Computed values

At the HSE06 (relaxed in HSE06) level, O-vacancy defect in a-InGaZnO4 cooled at 270 K ps⁻¹ (E_F at CBM, ½O2 as reference state, 168-atom structure no. 2) (remark: a learned potential made the glass; not checked against measurements; corrected for the glass's own relaxation) shows a formation energy at the most stable site (charge +2) of 2.03 eV. At the HSE06 (relaxed in HSE06) level, oxygen vacancy in amorphous In–Ga–Zn–O (In:Ga:Zn = 2:1:3) (E_F at CBM, ½O2 as reference state, 162-atom structure no. 2) (remark: a learned potential made the glass; not checked against measurements) shows a formation energy at the most stable site (charge +2) of 1.82 eV and a formation energy at the most stable site (charge 0) of 2.53 eV. According to HISS, an O vacancy in amorphous Ga-Zn oxide (Ga:Zn = 2:1) (168-atom sample no. 8, Fermi level at the conduction band minimum, against ½O2) (remark: a learned potential made the glass; not checked against measurements; corrected for the glass's own relaxation) has a formation energy at the most stable site (charge +2) of 4.66 eV. According to HSE, interstitial H in amorphous In-Zn oxide (In:Zn = 5:1) (174-atom sample no. 4, Fermi level at the conduction band minimum, against ½H2) (remark: a learned potential made the glass; not checked against measurements) has a formation energy at the most stable site (charge +1) of -1.68 eV and a formation energy at the most stable site (charge -1, counting only the hydride at -1) of 1.12 eV. At the HSE06 (relaxed in HSE06) level, oxygen vacancy in amorphous In–Ga–Zn–O (In:Ga:Zn = 1:3:2) (E_F at CBM, ½O2 as reference state, 168-atom structure no. 5) (remark: a learned potential made the glass; not checked against measurements) shows a formation energy at the most stable site (charge +2) of 2.94 eV and a formation energy at the most stable site (charge 0) of 2.53 eV. According to DD-PBE0, a-In-Zn-O (In:Zn = 1:2) containing an H_i defect (E_F at CBM, ½H2 as reference state, 156-atom structure no. 2) (remark: a learned potential made the glass; not checked against measurements) has a formation energy at the most stable site (charge -1, counting only the hydride at -1) of 0.60 eV and a formation energy at the most stable site (charge -1, as a hydroxyl beside two trapped electrons) of -0.16 eV. According to HSE06 (relaxed in HSE06), interstitial H in amorphous In-Ga oxide (In:Ga = 1:1) (180-atom sample no. 3, Fermi level at the conduction band minimum, against ½H2) (remark: a learned potential made the glass; not checked against measurements; includes a lasting rearrangement of the glass) has a formation energy at the most stable site (charge -1, as a hydroxyl beside two trapped electrons) of 0.20 eV. At the DD-PBE0 level, H at an interstitial site in amorphous In-Ga-Zn oxide (In:Ga:Zn = 10:1:1 at. ratio) (E_F at CBM, ½H2 as reference state, 177-atom structure no. 7) (remark: a learned potential made the glass; not checked against measurements; includes a lasting rearrangement of the glass) shows a formation energy at the most stable site (charge -1, as a hydroxyl beside two trapped electrons) of -0.49 eV. At the HSE06 (relaxed in HSE06) level, H at an interstitial site in amorphous In-Ga-Zn oxide (In:Ga:Zn = 4:1:1 at. ratio) (E_F at CBM, ½H2 as reference state, 174-atom structure no. 3) (remark: a learned potential made the glass; not checked against measurements) shows a formation energy at the most stable site (charge +1) of -1.13 eV, a formation energy at the most stable site (charge -1, counting only the hydride at -1) of 0.60 eV and a formation energy at the most stable site (charge -1, as a hydroxyl beside two trapped electrons) of 0.27 eV. At the HSE level, oxygen vacancy in amorphous In–Ga–Zn–O (In:Ga:Zn = 2:3:1) (E_F at CBM, ½O2 as reference state, 174-atom structure no. 7) (remark: a learned potential made the glass; not checked against measurements) shows a formation energy at the most stable site (charge +2) of 1.99 eV and a formation energy at the most stable site (charge 0) of 2.53 eV. At the HSE06 (relaxed in HSE06) level, oxygen vacancy in amorphous In–Ga–Zn–O (In:Ga:Zn = 1:1:2) (E_F at CBM, ½O2 as reference state, 162-atom structure no. 2) (remark: a learned potential made the glass; not checked against measurements) shows a formation energy at the most stable site (charge +2) of 2.26 eV and a formation energy at the most stable site (charge 0) of 2.57 eV. According to HSE, H at an interstitial site in amorphous In-Ga-Zn oxide (In:Ga:Zn = 3:2:1 at. ratio) (E_F at CBM, ½H2 as reference state, 174-atom structure no. 8) (remark: a learned potential made the glass; not checked against measurements) has a formation energy at the most stable site (charge +1) of -0.97 eV and a formation energy at the most stable site (charge -1, counting only the hydride at -1) of 0.44 eV. At the DD-PBE0 level, a-In-Zn-O (In:Zn = 1:1) containing an H_i defect (E_F at CBM, ½H2 as reference state, 162-atom structure no. 6) (remark: a learned potential made the glass; not checked against measurements) shows a formation energy at the most stable site (charge +1) of -0.92 eV, a formation energy at the most stable site (charge -1, counting only the hydride at -1) of 0.24 eV and a formation energy at the most stable site (charge -1, as a hydroxyl beside two trapped electrons) of -0.22 eV. At the HSE level, V_O in amorphous In-Zn-O (In:Zn = 2:1 at. ratio) (E_F at CBM, ½O2 as reference state, 168-atom structure no. 3) (remark: a learned potential made the glass; not checked against measurements; corrected for the glass's own relaxation) shows a formation energy at the most stable site (charge +2) of 1.28 eV. According to HSE, a-Ga2O3 with interstitial H (E_F at CBM, ½H2 as reference state, 180-atom structure no. 7) (remark: a learned potential made the glass; not checked against measurements) has a formation energy at the most stable site (charge +1) of -0.25 eV and a formation energy at the most stable site (charge -1, counting only the hydride at -1) of 0.33 eV. According to r²SCAN, an O vacancy in amorphous In-Ga-Zn oxide (In:Ga:Zn = 5:1:3) (168-atom sample no. 5, Fermi level at the conduction band minimum, against ½O2) (remark: a learned potential made the glass; not checked against measurements) has a formation energy at the most stable site (charge +2) of 1.35 eV.